Q: What does HSE06 give for the (112̄0) surface plane of InMg₂O₆Ta (R3, #146) (top layer 2 O, then O, from the bulk band edges)?
A: The ionization energy is 8.3 eV.

Q: What does r²SCAN with HSE06 band edges give for Ho substituting for Ca in B₆CaHfO₁₈Sr₆ (R3̄, #148)?
A: The zero phonon line (hole capture at charge 0) is 5.14 eV, the relaxation energy (hole capture at charge 0) is 1.35 eV, the mean phonon energy (hole capture at charge 0) is 78 meV, the lower bound on the Huang Rhys factor (hole capture at charge 0) is 17.2, the classical barrier to nonradiative capture (hole capture at charge 0) is 2.66 eV and the emission peak if radiative (hole capture at charge 0) is 3.79 eV.

Q: What does CCSD(T) embedded in RPA+ give for C migration by the interstitial mechanism in TiO2 (anatase, charge +4) (remark: this method missed its lab check)?
A: The migration barrier (in all three dimensions) is 1.36 eV.

Task: estimate the r²SCAN+rVV10 result for the (110) surface of MgCd3Te4 (P-43m) (ending in Cd2Te2 over MgCdTe2 and, on the other side, ending in MgCdTe2 over Cd2Te2).
Answer: mean surface energy 0.40 J/m² and mean tensile surface stress averaged over directions 0.3 N/m

Task: estimate the r²SCAN with HSE06 band edges result for a vacancy on the Mg sublattice in stannite copper magnesium tin sulfide (remark: further charges may be stable).
Answer: transition level above valence band (0/-1) 0.25 eV, transition level below conduction band (0/-1) 1.23 eV, transition level above valence band (-1/-2) 0.47 eV and transition level below conduction band (-1/-2) 1.01 eV

Q: What does r2SCAN give for the P-vacancy pair (P_In–V_In) in zinc-blende indium phosphide (F4̄3m, #216) (remark: P_In–v_In can rearrange into a lower defect)?
A: The transition level above valence band (0/-1) is 0.32 eV.

Q: What does r²SCAN with HSE06 band edges give for interstitial H in CuBSe2 (Pna21) (in the growth that favours it most)?
A: The formation energy with Fermi level at valence band top (charge +1) is 1.37 eV and the formation energy with Fermi level at valence band top (charge -1) is 2.30 eV.

Task: estimate the r2SCAN result for the (120) surface plane of wurtzite-stannite Cu₂MnS₄Si (top layer CuS, then MnS and S).
Answer: moment within spheres of topmost atoms (Mn) 4.14 μB

Q: What does r²SCAN with HSE06 band edges give for Y substituting for Sr in strontium chromate (SrCrO₄) (I4₁/a, #88) (remark: further charges may be stable)?
A: The emission width at 300 K (hole capture at charge 0) is 0.64 eV.

Task: estimate the r2SCAN result for the (001) surface of Ag6BiF12 (P-1) (ending in Ag over F and AgF, from the bulk band edges).
Answer: ionization energy 6.6 eV

Task: estimate the r²SCAN+rVV10 with HSE06 band edges result for a native Zr interstitial in S₃SnZr (Pnma, #62) (remark: further charges may be stable).
Answer: transition level above valence band (+4/+3) 0.66 eV, transition level below conduction band (+4/+3) 0.86 eV, transition level above valence band (+3/+2) 0.92 eV, transition level below conduction band (+3/+2) 0.61 eV, transition level above valence band (+2/+1) 1.28 eV and transition level below conduction band (+2/+1) 0.25 eV

Task: estimate the r2SCAN result for the (312̄) surface plane of Ge₅Se₄Te (C2/m, #12) (top layer Ge5Se4Te, then Ge5Se4Te, from the bulk band edges).
Answer: ionization energy 3.9 eV

Task: estimate the r2SCAN result for the (001) surface plane of BrRe₃S₄ (P2₁/c, #14) (top layer Br, then S, ReS₂ and 2 Re).
Answer: surface energy 0.3 J/m²

Q: What does r²SCAN+rVV10 with HSE06 band edges give for interstitial I in PbIBr (Pnma) (remark: further charges may be stable)?
A: The emission width at 300 K (electron capture at charge 0) is 0.49 eV.

Task: estimate the r2SCAN result for a neutral vacancy on the O sublattice in MgO₃Zn₂ (Cc, #9) (4a site (0.37, 0.08, 0.13), O-rich conditions).
Answer: unrelaxed formation energy 4.88 eV and change of net moment 0.0 μB

Task: estimate the r²SCAN with HSE06 band edges result for Mn substituting for Dy in Dy₂OS₂ (Pnma, #62) (on the 4c site with fractional coordinates (0.16, 0.25, 0.76)).
Answer: unpaired electrons outside 4f shells (charge +1) 3, unpaired electrons outside 4f shells (charge 0) 4 and unpaired electrons outside 4f shells (charge -1) 5